Relaxed structures from a DFT study of Zn on Ga's site at the perfect basal screw dislocation in GaN (P63mc)

They can include metastable forms and reference structures, such as a clean host or a free molecule. Learned potentials proposed many of the starting structures, and made any amorphous part.

The defect in the dipole's cell (Ga287N288Zn, charge -1), relaxed in r2SCAN:
576
Lattice="16.6421 -15.5336 1.5917 16.5744 15.5336 -1.592 0 0 12.7345" pbc="T T T"
N 23.267 7.444 -0.682
Ga 10.364 8.085 -0.629
N 12.205 7.447 -0.476
Ga 21.431 8.09 -0.514
N 21.435 10.045 -0.493
Ga 12.209 10.667 -0.489
N 21.427 4.876 -0.406
Ga 12.219 5.499 -0.418
N 17.736 7.458 -0.407
Ga 15.896 8.092 -0.399
N 15.898 10.04 -0.402
Ga 17.736 10.681 -0.396
N 15.903 4.864 -0.314
Ga 17.74 5.508 -0.324
N 17.734 12.631 -0.321
Ga 15.892 13.267 -0.296
N 12.204 2.26 -0.184
Ga 21.408 2.92 -0.247
N 17.723 2.275 -0.137
Ga 15.894 2.914 -0.146
N 15.927 -0.318 0.135
Ga 17.759 0.327 0.109
N 21.422 -0.325 0.181
Ga 12.241 0.316 0.181
N 3.862 2.274 0.21
Ga 29.732 2.904 0.213
N 17.768 -2.903 0.319
Ga 15.931 -2.268 0.297
Ga 23.246 0.323 0.275
N 12.246 -2.919 0.39
Ga 21.461 -2.271 0.404
N 10.43 -0.326 0.378
N 25.998 2.249 0.368
Ga 10.413 -2.271 0.534
Ga 23.308 -4.853 0.643
N 23.288 -2.913 0.601
Ga 7.61 2.902 0.562
N 7.613 4.85 0.61
Ga 26.051 5.48 0.642
N 10.405 -5.5 0.657
N 27.011 -5.502 0.935
Ga 6.7 -4.85 0.941
N 9.43 7.439 0.949
Ga 24.202 8.082 0.888
N 6.69 -2.893 0.966
Ga 27.02 -2.265 1.047
Ga 24.218 2.888 1.041
N 24.217 4.85 0.987
Ga 9.444 5.489 0.963
N 27.053 -0.36 1.149
N 20.498 7.461 1.092
Ga 13.133 8.086 1.124
N 13.137 10.03 1.11
Ga 20.503 10.679 1.115
N 28.859 -2.93 1.204
Ga 4.853 -2.272 1.176
N 9.393 2.245 1.243
N 13.146 4.857 1.198
Ga 20.502 5.51 1.188
N 14.974 7.451 1.193
Ga 18.66 8.095 1.178
N 18.662 10.046 1.187
Ga 14.971 10.677 1.192
Ga 6.645 0.349 1.32
N 18.662 4.872 1.273
Ga 14.981 5.502 1.264
N 14.975 12.625 1.28
Ga 18.656 13.268 1.279
N 4.839 -0.32 1.393
Ga 28.819 0.307 1.417
N 20.471 2.274 1.386
Ga 13.136 2.911 1.398
Ga 18.651 2.919 1.433
N 32.539 -0.317 1.46
Ga 1.146 0.328 1.485
N 14.968 2.27 1.46
N 15 -13.261 1.732
N 18.684 -0.315 1.726
Ga 15.001 0.321 1.71
Ga 20.518 0.335 1.74
Ga 18.679 -12.613 1.756
N 13.176 -0.324 1.788
N 28.803 2.26 1.793
Ga 4.795 2.925 1.841
N 18.699 -10.662 1.914
Ga 15.013 -10.034 1.926
N 15.009 -2.909 1.905
Ga 18.696 -2.264 1.902
N 24.218 -0.329 1.922
N 13.181 -10.676 1.995
Ga 20.535 -10.022 1.999
N 15.01 -8.081 1.995
Ga 18.697 -7.438 2.008
N 18.699 -5.488 1.997
Ga 15.01 -4.86 1.994
N 20.53 -2.901 2.003
Ga 13.171 -2.274 1.955
Ga 9.446 0.317 1.961
N 6.59 2.24 2.025
Ga 26.96 2.878 1.996
N 20.535 -8.075 2.093
Ga 13.168 -7.45 2.066
N 13.173 -5.499 2.077
Ga 20.541 -4.851 2.066
N 9.463 -8.092 2.24
N 9.463 -2.907 2.167
Ga 24.243 -2.237 2.197
N 26.997 4.851 2.189
Ga 6.664 5.49 2.191
Ga 24.237 -7.446 2.297
N 24.242 -5.497 2.259
Ga 9.472 -4.86 2.261
N 7.634 -5.493 2.51
Ga 26.079 -4.842 2.512
Ga 7.64 -2.258 2.548
N 23.266 7.448 2.499
N 26.067 -2.9 2.603
N 10.388 4.848 2.595
Ga 23.272 5.489 2.589
Ga 10.364 8.086 2.553
N 12.205 7.447 2.708
Ga 21.431 8.091 2.669
N 21.434 10.046 2.69
Ga 12.206 10.674 2.693
N 3.921 -2.901 2.768
Ga 29.772 -2.269 2.822
N 7.688 -0.314 2.759
Zn 26.062 0.316 2.812
N 23.209 2.254 2.757
Ga 10.378 2.906 2.832
N 21.427 4.878 2.778
Ga 12.219 5.5 2.765
N 17.736 7.458 2.776
Ga 15.896 8.092 2.784
N 15.899 10.041 2.782
Ga 17.736 10.681 2.788
Ga 21.414 2.922 2.937
N 15.903 4.864 2.869
Ga 17.74 5.508 2.859
N 17.734 12.631 2.863
Ga 15.892 13.268 2.887
N 2.079 -0.316 3.05
N 29.783 -0.322 2.992
Ga 3.901 0.339 3.034
N 12.204 2.26 2.999
N 17.724 2.276 3.047
Ga 15.894 2.915 3.037
Ga 31.6 0.322 3.068
N 17.758 -13.259 3.325
Ga 15.923 -12.619 3.337
N 15.928 -0.317 3.319
Ga 17.76 0.329 3.293
N 21.453 -0.31 3.38
Ga 12.241 0.316 3.364
Ga 23.293 0.349 3.418
N 3.861 2.274 3.393
Ga 29.735 2.908 3.39
N 15.94 -10.668 3.504
Ga 17.774 -10.025 3.511
N 17.769 -2.902 3.503
Ga 15.932 -2.267 3.48
N 21.465 -10.659 3.592
Ga 12.247 -10.04 3.61
N 17.773 -8.075 3.593
Ga 15.932 -7.443 3.586
N 15.935 -5.492 3.587
Ga 17.775 -4.852 3.579
N 12.246 -2.919 3.573
Ga 21.472 -2.259 3.59
N 10.43 -0.326 3.562
N 25.999 2.326 3.61
N 12.241 -8.083 3.664
Ga 21.468 -7.44 3.698
N 21.471 -5.49 3.674
Ga 12.244 -4.868 3.674
Ga 10.413 -2.271 3.717
Ga 7.61 2.902 3.745
Ga 10.398 -7.457 3.818
N 10.405 -5.5 3.84
Ga 23.312 -4.84 3.827
N 23.301 -2.892 3.794
N 7.613 4.851 3.793
Ga 26.051 5.479 3.823
N 23.303 -8.093 3.868
N 27.011 -5.501 4.117
Ga 6.7 -4.851 4.124
N 6.69 -2.894 4.15
Ga 9.444 5.491 4.146
N 9.43 7.441 4.131
Ga 24.203 8.081 4.072
Ga 27.02 -2.232 4.241
Ga 24.235 2.915 4.222
N 24.21 4.875 4.176
N 20.499 7.463 4.276
Ga 13.132 8.089 4.307
N 13.136 10.034 4.292
Ga 20.503 10.68 4.298
N 28.854 -2.921 4.387
Ga 4.853 -2.272 4.36
N 9.392 2.245 4.426
N 13.146 4.858 4.381
Ga 14.981 5.503 4.447
Ga 20.502 5.511 4.371
N 14.973 7.453 4.376
Ga 18.66 8.095 4.361
N 18.662 10.046 4.371
Ga 14.972 10.678 4.375
N 27.08 -0.323 4.462
Ga 6.645 0.349 4.503
N 18.662 4.874 4.457
N 14.975 12.625 4.463
Ga 18.656 13.268 4.463
N 4.839 -0.32 4.576
N 32.538 -0.316 4.643
Ga 28.85 0.32 4.615
N 14.968 2.27 4.643
N 20.471 2.28 4.57
Ga 13.135 2.911 4.581
Ga 18.65 2.922 4.616
Ga 1.146 0.329 4.667
N 15.002 -13.261 4.914
Ga 18.679 -12.612 4.938
N 18.688 -0.313 4.909
Ga 15.001 0.321 4.893
Ga 20.52 0.342 4.92
N 13.176 -0.324 4.971
N 28.823 2.273 4.982
Ga 4.794 2.925 5.024
N 18.7 -10.661 5.097
Ga 15.013 -10.032 5.108
N 15.009 -2.909 5.088
Ga 13.171 -2.274 5.138
Ga 18.698 -2.263 5.085
Ga 9.446 0.317 5.144
N 13.181 -10.671 5.178
Ga 20.536 -10.02 5.181
N 15.011 -8.079 5.178
Ga 13.169 -7.448 5.247
Ga 18.697 -7.437 5.191
N 18.7 -5.487 5.18
Ga 15.01 -4.859 5.177
Ga 20.542 -4.849 5.248
N 20.533 -2.899 5.183
N 24.296 -0.31 5.187
N 6.59 2.241 5.208
Ga 26.989 2.927 5.155
N 20.536 -8.073 5.276
N 13.173 -5.497 5.26
N 9.465 -8.09 5.424
N 24.242 -5.495 5.443
Ga 9.472 -4.86 5.444
N 9.463 -2.907 5.351
Ga 24.252 -2.248 5.396
N 27.001 4.876 5.387
Ga 6.664 5.49 5.374
Ga 24.236 -7.445 5.48
N 7.633 -5.493 5.694
Ga 26.081 -4.849 5.693
Ga 7.64 -2.258 5.731
N 23.266 7.452 5.688
Ga 10.364 8.086 5.737
N 26.07 -2.908 5.787
N 10.388 4.848 5.778
Ga 23.271 5.495 5.775
N 7.688 -0.313 5.942
N 23.202 2.251 5.943
Ga 12.219 5.5 5.948
N 12.205 7.448 5.891
Ga 21.43 8.093 5.854
N 21.434 10.047 5.874
Ga 12.207 10.674 5.877
N 3.921 -2.901 5.951
Ga 29.774 -2.264 6.003
Ga 26.07 0.327 5.983
Ga 10.378 2.906 6.016
N 21.427 4.881 5.964
Ga 17.74 5.509 6.043
N 17.736 7.459 5.96
Ga 15.896 8.093 5.968
N 15.898 10.042 5.966
Ga 17.736 10.681 5.971
N 17.735 12.631 6.047
Ga 21.41 2.927 6.122
N 15.903 4.865 6.053
Ga 15.893 13.268 6.071
N 2.079 -0.315 6.233
N 29.802 -0.32 6.19
Ga 3.901 0.339 6.217
N 12.203 2.26 6.182
N 17.723 2.276 6.229
Ga 15.893 2.915 6.22
Ga 31.614 0.325 6.258
N 17.759 -13.258 6.508
Ga 15.924 -12.618 6.519
N 15.928 -0.317 6.502
Ga 12.241 0.316 6.547
Ga 17.76 0.329 6.475
N 21.447 -0.316 6.563
Ga 23.26 0.354 6.627
N 3.862 2.274 6.576
Ga 29.747 2.914 6.575
N 15.941 -10.667 6.687
Ga 17.774 -10.025 6.694
N 17.769 -2.902 6.685
Ga 15.932 -2.267 6.663
N 10.43 -0.326 6.745
N 26.005 2.257 6.748
N 21.464 -10.658 6.775
Ga 12.255 -10.03 6.796
N 12.244 -8.077 6.848
N 17.774 -8.075 6.776
Ga 15.933 -7.442 6.769
N 15.936 -5.492 6.77
Ga 17.775 -4.852 6.762
N 12.246 -2.919 6.757
Ga 21.466 -2.266 6.775
Ga 21.467 -7.44 6.882
N 21.47 -5.49 6.857
Ga 12.244 -4.868 6.858
Ga 10.413 -2.271 6.901
Ga 7.609 2.902 6.928
Ga 10.399 -7.455 7
N 10.405 -5.498 7.024
Ga 23.311 -4.844 7.012
N 23.299 -2.893 6.981
N 7.613 4.85 6.976
Ga 26.052 5.495 7.009
N 23.303 -8.092 7.051
N 27.012 -5.501 7.301
Ga 6.7 -4.85 7.308
N 6.69 -2.893 7.333
Ga 9.443 5.489 7.329
N 9.43 7.44 7.315
Ga 24.201 8.087 7.257
Ga 27.017 -2.257 7.418
Ga 24.224 2.904 7.407
N 24.22 4.86 7.357
Ga 4.853 -2.272 7.543
N 20.498 7.463 7.46
Ga 13.132 8.089 7.49
Ga 18.66 8.095 7.545
N 13.136 10.035 7.475
Ga 20.503 10.68 7.482
N 28.852 -2.916 7.569
N 27.038 -0.318 7.594
N 9.393 2.245 7.61
N 13.146 4.858 7.564
N 18.662 4.873 7.641
Ga 14.981 5.503 7.631
Ga 20.501 5.512 7.556
N 14.973 7.453 7.56
N 18.662 10.046 7.554
Ga 14.972 10.677 7.559
N 14.973 12.625 7.647
Ga 18.657 13.268 7.647
Ga 6.645 0.349 7.686
N 4.839 -0.32 7.759
N 32.543 -0.317 7.832
Ga 28.846 0.318 7.787
N 14.967 2.27 7.827
N 20.468 2.277 7.752
Ga 13.135 2.911 7.764
Ga 18.648 2.922 7.799
Ga 1.15 0.329 7.853
N 15.01 -13.26 8.101
Ga 18.679 -12.612 8.122
N 18.685 -0.314 8.092
Ga 15 0.321 8.075
Ga 20.514 0.34 8.106
N 13.175 -0.324 8.154
N 28.817 2.266 8.158
Ga 4.794 2.925 8.208
N 18.699 -10.661 8.28
Ga 15.017 -10.031 8.293
N 15.009 -2.909 8.271
Ga 13.171 -2.273 8.321
Ga 18.694 -2.264 8.268
Ga 9.446 0.317 8.328
Ga 26.985 2.907 8.331
N 13.186 -10.669 8.365
Ga 20.535 -10.021 8.365
N 15.012 -8.079 8.362
Ga 13.17 -7.447 8.433
Ga 18.696 -7.438 8.374
N 13.173 -5.497 8.445
N 18.699 -5.489 8.363
Ga 15.011 -4.859 8.36
Ga 20.541 -4.852 8.432
N 20.529 -2.902 8.367
N 24.289 -0.31 8.375
N 6.59 2.241 8.392
N 20.535 -8.074 8.458
N 9.463 -2.906 8.534
N 9.463 -8.083 8.61
N 24.242 -5.497 8.627
Ga 9.472 -4.859 8.628
Ga 24.248 -2.252 8.584
N 26.997 4.856 8.56
Ga 6.664 5.488 8.557
Ga 24.236 -7.448 8.664
N 7.633 -5.489 8.879
Ga 26.08 -4.853 8.878
Ga 7.64 -2.258 8.915
N 23.266 7.446 8.87
Ga 10.364 8.083 8.921
N 26.069 -2.908 8.968
N 10.388 4.848 8.962
Ga 23.272 5.488 8.958
Ga 21.431 8.091 9.038
N 3.922 -2.901 9.135
N 7.688 -0.313 9.126
N 23.199 2.244 9.125
N 21.427 4.878 9.146
Ga 12.219 5.499 9.132
N 12.206 7.447 9.074
N 17.736 7.459 9.144
N 15.899 10.041 9.149
N 21.434 10.046 9.058
Ga 12.207 10.671 9.062
Ga 29.774 -2.268 9.19
Ga 26.05 0.321 9.182
Ga 10.378 2.906 9.199
N 15.903 4.865 9.236
Ga 17.739 5.508 9.227
Ga 15.895 8.092 9.152
Ga 17.736 10.681 9.155
N 17.735 12.631 9.23
Ga 21.406 2.924 9.305
Ga 15.893 13.268 9.255
N 2.081 -0.316 9.418
N 29.786 -0.322 9.365
Ga 3.903 0.339 9.401
Ga 31.606 0.322 9.44
N 12.204 2.26 9.366
N 17.721 2.275 9.413
Ga 15.892 2.915 9.404
N 17.762 -13.258 9.694
Ga 15.928 -12.618 9.707
N 15.925 -0.318 9.684
N 21.441 -0.32 9.744
Ga 12.241 0.315 9.731
Ga 17.755 0.328 9.658
Ga 15.93 -2.268 9.847
Ga 23.256 0.345 9.826
N 3.862 2.274 9.761
Ga 29.741 2.909 9.76
N 15.942 -10.667 9.872
Ga 17.775 -10.025 9.879
Ga 17.774 -4.853 9.946
N 12.246 -2.918 9.941
N 17.767 -2.904 9.868
N 10.43 -0.326 9.929
N 25.999 2.252 9.919
N 21.464 -10.659 9.958
Ga 12.253 -10.035 9.979
N 12.241 -8.082 10.032
N 17.774 -8.075 9.96
Ga 15.933 -7.443 9.954
N 15.935 -5.492 9.954
N 21.468 -5.493 10.041
Ga 12.245 -4.867 10.042
Ga 21.462 -2.27 9.959
Ga 21.466 -7.443 10.065
Ga 10.413 -2.271 10.085
Ga 7.61 2.902 10.112
N 23.302 -8.095 10.233
Ga 10.399 -7.451 10.186
N 10.405 -5.497 10.208
Ga 23.309 -4.849 10.196
N 23.294 -2.899 10.161
N 7.613 4.85 10.16
Ga 26.051 5.486 10.191
Ga 24.201 8.083 10.44
N 27.012 -5.504 10.483
Ga 6.7 -4.849 10.492
N 6.69 -2.893 10.518
N 24.219 4.854 10.539
Ga 9.444 5.489 10.513
N 9.431 7.438 10.499
Ga 27.015 -2.264 10.606
Ga 24.215 2.897 10.596
N 20.498 7.462 10.643
Ga 4.853 -2.272 10.727
N 13.146 4.857 10.748
Ga 20.501 5.511 10.739
N 14.974 7.452 10.743
Ga 13.133 8.086 10.674
Ga 18.66 8.095 10.729
N 13.137 10.031 10.658
N 18.662 10.046 10.738
Ga 14.972 10.677 10.743
Ga 20.503 10.679 10.666
N 28.852 -2.919 10.754
N 27.03 -0.325 10.755
N 9.393 2.245 10.793
N 18.662 4.873 10.824
Ga 14.981 5.502 10.815
N 14.975 12.623 10.83
Ga 18.656 13.268 10.83
N 4.84 -0.32 10.944
Ga 6.645 0.349 10.87
N 20.465 2.275 10.934
Ga 13.135 2.911 10.948
N 32.541 -0.317 11.011
Ga 1.148 0.328 11.035
Ga 28.838 0.312 10.975
N 14.967 2.27 11.011
Ga 18.647 2.921 10.983
N 15.004 -13.262 11.283
Ga 18.68 -12.612 11.307
N 13.176 -0.324 11.338
N 18.677 -0.316 11.273
Ga 15.001 0.321 11.26
Ga 20.505 0.336 11.288
N 28.81 2.261 11.34
Ga 4.795 2.925 11.392
N 13.183 -10.674 11.547
N 18.7 -10.662 11.465
Ga 15.015 -10.032 11.477
Ga 20.535 -10.022 11.549
N 15.01 -8.08 11.546
N 18.697 -5.49 11.547
Ga 15.01 -4.859 11.545
N 15.009 -2.909 11.456
N 20.525 -2.907 11.548
Ga 13.171 -2.273 11.506
Ga 18.692 -2.266 11.452
N 24.282 -0.316 11.543
Ga 9.446 0.317 11.512
Ga 26.979 2.901 11.52
N 20.535 -8.075 11.643
Ga 13.168 -7.45 11.617
Ga 18.696 -7.439 11.559
N 13.173 -5.499 11.628
Ga 20.539 -4.855 11.616
N 6.591 2.241 11.576
N 9.463 -2.907 11.718
N 26.996 4.852 11.741
Ga 6.664 5.488 11.742
N 9.464 -8.09 11.791
Ga 24.236 -7.452 11.847
N 24.24 -5.504 11.808
Ga 9.472 -4.859 11.813
Ga 24.245 -2.258 11.765
N 7.634 -5.492 12.062
Ga 26.077 -4.859 12.061
N 26.063 -2.92 12.146
Ga 7.64 -2.258 12.099
N 10.388 4.847 12.146
Ga 23.273 5.485 12.142
N 3.921 -2.902 12.319
N 7.688 -0.313 12.31
N 23.197 2.236 12.305
Ga 29.774 -2.268 12.377
Ga 26.045 0.305 12.38
Ga 10.378 2.905 12.383
N 29.794 -0.323 12.542
N 2.079 -0.316 12.601
Ga 3.901 0.339 12.585
Ga 31.605 0.322 12.621
N 17.759 -13.259 12.877
Ga 15.923 -12.619 12.89
N 15.94 -10.668 13.055
N 21.464 -10.659 13.143
Ga 17.774 -10.026 13.063
N 17.773 -8.076 13.144
Ga 15.932 -7.443 13.138
N 15.935 -5.493 13.138
Ga 17.774 -4.853 13.131
Ga 12.251 -10.039 13.163
N 12.241 -8.084 13.216
Ga 21.465 -7.444 13.25
N 21.466 -5.496 13.225
Ga 12.244 -4.868 13.226
N 23.302 -8.094 13.419
Ga 10.398 -7.455 13.37
